LC-ωPBE-D3(BJ)/SMD//B3LYP-D4 run on Ti–N bond breaking by acid (H3O⁺) hydrolysis at an oxidized titanium nitride surface in water (cluster model: Ti(OH)3-NHTi(OH)3), microsolvated by 3 additional H2O, c(etchant) = 1 mol/L, bond hydrolysis (remark: this method missed its lab check; the change with temperature is unreliable; the metal has fewer neighbors than in many solids, so may react far more easily than its film; the metal may hold too few waters; ωB97M-V's barriers on metals are below measured ones; forms with a further bridge, which can be much lower, were left out) finished: log₁₀(k_TST/s⁻¹) per bond (80 °C, [etchant] = 1 M) = 9.2, log₁₀(k_TST/s⁻¹) per bond (160 °C, [etchant] = 1 M) = 10.2
LC-ωPBE-D3(BJ)/SMD//B3LYP-D4 run on cleavage of the Ga–N bond by aqueous OH⁻ in the Ga(OH)2(H2O)-NH2 cluster model of GaN, microsolvated by 3 additional H2O, c(etchant) = 1 mol/L, bond hydrolysis (remark: this method missed its lab check; the change with temperature is unreliable; the metal has fewer neighbors than in many solids, so may react far more easily than its film; the metal may hold too few waters; ωB97M-V's barriers on metals are below measured ones) finished: log₁₀(k_TST/s⁻¹) per bond (80 °C, [etchant] = 1 M) = 9.7
PBE0-D3(BJ)/SMD//B3LYP-D4 run on the aqueous cleavage of the Si-N bond of SiF3-NHSiH3 (a cluster model of silicon nitride) by F⁻, 1 further explicit water, etchant at 1 mol/L, associative path (remark: this method missed its lab check; the change with temperature is unreliable; another path, with a much lower barrier, may be taken instead; with so few waters the separated reactants lie too high, so the etchant seems too reactive; ωB97M-V's Si-N barriers are far below those from measured etch rates) finished: log₁₀(k_TST/s⁻¹) per bond (80 °C, [etchant] = 1 M) = 2.7
r2SCAN-D4/SMD//B3LYP-D4 run on breaking of the Si-N bond in a cluster model of SiBN, Si(NH2)3-NHBH2, on reaction with HF in the aqueous phase, extra explicit waters: 3, etchant: 1 M, mechanism: associative (remark: this method missed its lab check; the change with temperature is unreliable; probably overstates the barrier, as another protonated group would leave first; ωB97M-V's Si-N barriers are far below those from measured etch rates) finished: log₁₀(k_TST/s⁻¹) per bond (80 °C, [etchant] = 1 M) = -0.1
LC-ωPBE-D3(BJ)/SMD//B3LYP-D4 run on the aqueous cleavage of the Si-Si bond of SiH2(OH)-SiH2BH3⁻ (a cluster model of boron-doped silicon) by HF2⁻, 3 further explicit waters, etchant at 1 mol/L, associative path (remark: this method missed its lab check; the change with temperature is unreliable; continuum solvation is poor at so high a charge) finished: log₁₀(k_TST/s⁻¹) per bond (80 °C, [etchant] = 1 M) = -10.3
LC-ωPBE-D3(BJ)/SMD//B3LYP-D4 run on aqueous cleavage of the Si-O bond of Si(OH)2-O in the ring Si(OH)2O(Si(OH)2O)2 (a cluster model of strained SiO2) by OH⁻, extra explicit waters: 3, etchant: 1 M, mechanism: associative (remark: this method missed its lab check; the change with temperature is unreliable) finished: log₁₀(k_TST/s⁻¹) per bond (80 °C, [etchant] = 1 M) = 4.7
DLPNO-CCSD(T)/CBS//B3LYP-D4 plus ωB97M-V/SMD solvation run on Ge-H bond cleavage in GeH(SiH3)F-H (a cluster model of SiGe) by F⁻ in aqueous solution, extra explicit waters: 3, etchant: 1 M, mechanism: associative (remark: this method missed its lab check; the change with temperature is unreliable; ωB97M-V's barriers for Ge and SiGe are far above those from measured etch rates) finished: log₁₀(k_TST/s⁻¹) per bond (80 °C, [etchant] = 1 M) = -13.0
ωB97M-V/C-PCM//B3LYP-D4 run on splitting of the silicon–chlorine bond of SiH2(SiH3)–Cl (a cluster mimicking silicon etched with a halogen) by OH⁻ in water, extra explicit H2O: 3, etchant: 1 mol/L, pathway: direct, no adduct (remark: this method missed its lab check; the change with temperature is unreliable; rough, as its top isn't a saddle) finished: log₁₀(k_TST/s⁻¹) per bond (80 °C, [etchant] = 1 M) = 6.7
DLPNO-CCSD(T)/CBS//B3LYP-D4 plus ωB97M-V/SMD solvation run on aqueous Si-Si bond oxidation reaction Si(SiH3)(OH)F-SiH3 + H2O2 (cluster model of silicon), 3 additional explicit water molecules, 1 M etchant, stepwise oxidation (remark: this method missed its lab check; the change with temperature is unreliable) finished: log₁₀(k_TST/s⁻¹) per bond (80 °C, [etchant] = 1 M) = -2.3
ωB97M-V/C-PCM//B3LYP-D4 run on aqueous cleavage of the Ga-N bond of Ga(OH)2(H2O)-NHGa(OH)2(H2O) (a cluster model of GaN) by NH2OH (by its O), microsolvated by 3 extra waters, 1 mol/L etchant, metal binds the entering ligand first (remark: this method missed its lab check; the change with temperature is unreliable; the metal has fewer neighbors than in many solids, so may react far more easily than its film; the metal may hold too few waters; ωB97M-V's barriers on metals are below measured ones; forms with a further bridge, which can be much lower, were left out) finished: log₁₀(k_TST/s⁻¹) per bond (80 °C, [etchant] = 1 M) = 3.8
r2SCAN-D4/SMD//B3LYP-D4 run on aqueous cleavage of the Si-O bond of Si(CH3)3-OSi(OH)3 (a cluster model of a silylated oxide or low-k film) by HF, extra explicit waters: 3, etchant: 1 M, mechanism: associative (remark: this method missed its lab check; the change with temperature is unreliable) finished: log₁₀(k_TST/s⁻¹) per bond (80 °C, [etchant] = 1 M) = -5.1
LC-ωPBE-D3(BJ)/SMD//B3LYP-D4 run on the aqueous oxidation of the Si-H bond of Si(GeH3)F2-H (a cluster model of SiGe) by HO2⁻, 3 further explicit waters, etchant at 1 mol/L, multistep oxidation (remark: this method missed its lab check; the change with temperature is unreliable) finished: log₁₀(k_TST/s⁻¹) per bond (80 °C, [etchant] = 1 M) = -0.6
r2SCAN-D4/SMD//B3LYP-D4 run on aqueous cleavage of the Ga-O bond of Ga(OH)2(H2O)-OSi(OH)3 (a cluster model of a silicate of Ga) by water, microsolvated by 3 additional waters, hydrolysis in pure water (remark: this method missed its lab check; the change with temperature is unreliable; rough, as its top isn't a saddle; the metal has fewer neighbors than in many solids, so may react far more easily than its film; the metal may hold too few waters; ωB97M-V's barriers on metals are below measured ones; forms with a further bridge, which can be much lower, were left out) finished: base-10 logarithm of the per-bond Eyring rate (s⁻¹) in neat water at 80 °C = 8.1, base-10 logarithm of the per-bond Eyring rate (s⁻¹) in neat water at 160 °C = 9.0
ωB97M-V/C-PCM//B3LYP-D4 run on Si(OH)F2–OSiH3 + H2O (aqueous Si–O cleavage assisted by HF, SiO2 cluster model), extra explicit waters: 3, etchant: 1 M, mechanism: associative (remark: this method missed its lab check; the change with temperature is unreliable) finished: log₁₀(k_TST/s⁻¹) per bond (80 °C, [etchant] = 1 M) = 1.8
PBE0-D3(BJ)/SMD//B3LYP-D4 run on aqueous cleavage of the Si-O bond of Si(OSiH3)2(SiH3)-OSiH3 (a cluster model of silicon's native oxide) by HF with H3O⁺, 3 more waters included explicitly, 1 mol dm⁻³ etchant with its components already associated, proceeds associatively (remark: this method missed its lab check; the change with temperature is unreliable) finished: log10 of the Eyring rate constant per bond (s⁻¹) at 80 °C and 1 M preassociated etchant = 1.1
ωB97M-V/C-PCM//B3LYP-D4 run on breaking of the Sc-O bond in a cluster model of Sc2O3, ScF2(H2O)-OSc(OH)2(H2O), on reaction with HF in the aqueous phase, microsolvated by 3 extra waters, 1 mol/L etchant, metal binds the entering ligand first (remark: this method missed its lab check; the change with temperature is unreliable; rough, as its top isn't a saddle; the metal has fewer neighbors than in many solids, so may react far more easily than its film; the metal may hold too few waters; ωB97M-V's barriers on metals are below measured ones; forms with a further bridge, which can be much lower, were left out) finished: log₁₀(k_TST/s⁻¹) per bond (80 °C, [etchant] = 1 M) = 3.2
PBE0-D3(BJ)/SMD//B3LYP-D4 run on aqueous H2O2 etch step on an oxidized Nb nitride surface (cluster NbO(OH)2-NHNbO(OH)2, Nb-N bond broken, O-O bond kept), microsolvated by 3 extra waters, 1 mol/L etchant, metal binds the entering ligand first (remark: this method missed its lab check; the change with temperature is unreliable; rough, as its top isn't a saddle; the metal has fewer neighbors than in many solids, so may react far more easily than its film; the metal may hold too few waters; ωB97M-V's barriers on metals are below measured ones; forms with a further bridge, which can be much lower, were left out) finished: log₁₀(k_TST/s⁻¹) per bond (80 °C, [etchant] = 1 M) = 8.5
PBE0-D3(BJ)/SMD//B3LYP-D4 run on breaking of the Ga-P bond in a cluster model of GaP, Ga(OH)2(H2O)-PH2, on reaction with HF in the aqueous phase, microsolvated by 6 extra waters, 1 mol/L etchant, metal binds the entering ligand first (remark: this method missed its lab check; the change with temperature is unreliable; the metal has fewer neighbors than in many solids, so may react far more easily than its film; the metal may hold too few waters; ωB97M-V's barriers on metals are below measured ones) finished: log₁₀(k_TST/s⁻¹) per bond (80 °C, [etchant] = 1 M) = 3.6
DLPNO-CCSD(T)/CBS//B3LYP-D4 plus ωB97M-V/SMD solvation run on Si-H bond cleavage in Si(GeH3)(OH)2-H (a cluster model of SiGe) by F⁻ in aqueous solution, extra explicit waters: 3, etchant: 1 M, mechanism: associative (remark: this method missed its lab check; the change with temperature is unreliable) finished: log₁₀(k_TST/s⁻¹) per bond (80 °C, [etchant] = 1 M) = -0.7
PBE0-D3(BJ)/SMD//B3LYP-D4 run on Si–C bond-breaking reaction of SiF3-CH2SiH3 (a cluster modeling SiC or SiCO) with OH⁻ in water, extra explicit waters: 3, etchant: 1 M, mechanism: associative (remark: this method missed its lab check; the change with temperature is unreliable) finished: log₁₀(k_TST/s⁻¹) per bond (80 °C, [etchant] = 1 M) = -7.0
LC-ωPBE-D3(BJ)/SMD//B3LYP-D4 run on wet-chemical oxidation by aqueous HO2⁻ of the Ge-H bond in Ge(GeH3)(OH)2-H (cluster model for germanium), 3 additional explicit water molecules, 1 M etchant, stepwise oxidation (remark: this method missed its lab check; the change with temperature is unreliable; ωB97M-V's barriers for Ge and SiGe are far above those from measured etch rates) finished: log₁₀(k_TST/s⁻¹) per bond (80 °C, [etchant] = 1 M) = -8.1
LC-ωPBE-D3(BJ)/SMD//B3LYP-D4 run on the aqueous cleavage of the Si-N bond of Si(NH2)2F-NH2 (a cluster model of silicon nitride) by HF, 3 further explicit waters, etchant at 1 mol/L, associative path (remark: this method missed its lab check; the change with temperature is unreliable; ωB97M-V's Si-N barriers are far below those from measured etch rates) finished: log₁₀(k_TST/s⁻¹) per bond (80 °C, [etchant] = 1 M) = 8.5
PBE0-D3(BJ)/SMD//B3LYP-D4 run on the aqueous oxidation of the Si-Si bond of Si(OH)3-SiH3 (a cluster model of silicon) by H2O2 with F⁻, 3 further explicit waters, etchant at 1 mol/L, its parts already together, multistep oxidation (remark: this method missed its lab check; the change with temperature is unreliable) finished: log10 of the Eyring rate constant per bond (s⁻¹) at 80 °C and 1 M preassociated etchant = 1.3
r2SCAN-D4/SMD//B3LYP-D4 run on breaking of the Ga-N bond in a cluster model of GaN, Ga(OH)2(H2O)-NH2, on reaction with HF in the aqueous phase, microsolvated by 3 extra waters, 1 mol/L etchant, metal binds the entering ligand first (remark: this method missed its lab check; the change with temperature is unreliable; the metal has fewer neighbors than in many solids, so may react far more easily than its film; the metal may hold too few waters; ωB97M-V's barriers on metals are below measured ones) finished: log₁₀(k_TST/s⁻¹) per bond (80 °C, [etchant] = 1 M) = 7.1
PBE0-D3(BJ)/SMD//B3LYP-D4 run on breaking of the Si-O bond in a cluster model of SiO2, Si(OSiH3)F2-OSiH3, on reaction with HCl in the aqueous phase, 3 more waters included explicitly, 1 mol dm⁻³ etchant with its components already associated, proceeds associatively (remark: this method missed its lab check; the change with temperature is unreliable) finished: log10 of the Eyring rate constant per bond (s⁻¹) at 80 °C and 1 M preassociated etchant = -4.0
PBE0-D3(BJ)/SMD//B3LYP-D4 run on the aqueous cleavage of the Ge-H bond of Ge(SiH3)F2-H (a cluster model of SiGe) by F⁻, 3 further explicit waters, etchant at 1 mol/L, associative path (remark: this method missed its lab check; the change with temperature is unreliable; ωB97M-V's barriers for Ge and SiGe are far above those from measured etch rates) finished: log₁₀(k_TST/s⁻¹) per bond (80 °C, [etchant] = 1 M) = -8.3
LC-ωPBE-D3(BJ)/SMD//B3LYP-D4 run on aqueous cleavage of the Sn-O bond of Sn(OH)3-OGa(OH)2(H2O) (a cluster model of an oxide of In, Ga, Zn or Sn, such as IGZO or ITO) by HCl, explicit solvation by 3 extra waters, 1 molar etchant in preassociated form, bond from metal to entering group formed first (remark: this method missed its lab check; the change with temperature is unreliable; the metal has fewer neighbors than in many solids, so may react far more easily than its film; the metal may hold too few waters; ωB97M-V's barriers on metals are below measured ones; forms with a further bridge, which can be much lower, were left out) finished: log10 of the Eyring rate constant per bond (s⁻¹) at 80 °C and 1 M preassociated etchant = 5.5
PBE0-D3(BJ)/SMD//B3LYP-D4 run on cleavage of the Si–O bond in Si(CH3)2(OH)-OH, a molecular model of low-k organosilicate glass, by the HF2⁻ ion in water, extra explicit waters: 3, etchant: 1 M, mechanism: associative (remark: this method missed its lab check; the change with temperature is unreliable) finished: log₁₀(k_TST/s⁻¹) per bond (80 °C, [etchant] = 1 M) = 1.1
r2SCAN-D4/SMD//B3LYP-D4 run on breaking of the In-N bond in [In(OH)3-NH2]⁻ (a model cluster for InN under alkaline conditions) by HF in aqueous solution, microsolvated by 3 extra waters, 1 mol/L etchant, metal binds the entering ligand first (remark: this method missed its lab check; the change with temperature is unreliable; the metal has fewer neighbors than in many solids, so may react far more easily than its film; the metal may hold too few waters; ωB97M-V's barriers on metals are below measured ones) finished: log₁₀(k_TST/s⁻¹) per bond (80 °C, [etchant] = 1 M) = 6.8
PBE0-D3(BJ)/SMD//B3LYP-D4 run on cleavage of the Si–Ge bond by aqueous HF2⁻ in the SiH2F-GeH3 cluster model of SiGe, extra explicit waters: 3, etchant: 1 M, mechanism: associative (remark: this method missed its lab check; the change with temperature is unreliable; ωB97M-V's barriers for Ge and SiGe are far above those from measured etch rates) finished: log₁₀(k_TST/s⁻¹) per bond (80 °C, [etchant] = 1 M) = 3.9
LC-ωPBE-D3(BJ)/SMD//B3LYP-D4 run on breaking of the boron–oxygen bond of B(OH)2–OSi(OH)3, a molecular model of borosilicate glass, by HF together with the H3O⁺ ion in water, 3 more waters included explicitly, 1 mol dm⁻³ etchant with its components already associated, proceeds associatively (remark: this method missed its lab check; the change with temperature is unreliable) finished: log10 of the Eyring rate constant per bond (s⁻¹) at 80 °C and 1 M preassociated etchant = 3.7
PBE0-D3(BJ)/SMD//B3LYP-D4 run on the aqueous cleavage of the Mo-O bond of MoO2(OH)-OMoO2OH (a cluster model of MoO3) by OH⁻, 3 further explicit waters, etchant at 1 mol/L, hydrolysis (remark: this method missed its lab check; the change with temperature is unreliable; the metal has fewer neighbors than in many solids, so may react far more easily than its film; the metal may hold too few waters; ωB97M-V's barriers on metals are below measured ones; forms with a further bridge, which can be much lower, were left out) finished: log₁₀(k_TST/s⁻¹) per bond (80 °C, [etchant] = 1 M) = 7.7